First-principles data

According to r2SCAN+rVV10, a Pca2_1 Hf0.5Zr0.5O2(111) ferroelectric capacitor with Rh(111) electrodes under short-circuit boundary conditions (6 cation planes thick, ordered alloy, fcc Rh strained to fit the film, abrupt single-domain model, polarization counted from cubic fluorite, with 1/2 F added for each outermost cation at its top interface, polarized toward the top interface, at the interface that the polarization points toward) (remark: not checked against measurements; the film became distorted at an interface; the film reconstructed here) has an areal density of contacts from the film's O to the electrode's Rh of 6.6 per nm², a shortest length of contacts from the film's O to the electrode's Rh of 2.08 Å, a mean length of contacts from the film's O to the electrode's Rh of 2.19 Å, an areal density of contacts from the film's F to the electrode's Rh of 4.4 per nm², a shortest length of contacts from the film's F to the electrode's Rh of 2.08 Å and a mean length of contacts from the film's F to the electrode's Rh of 2.14 Å.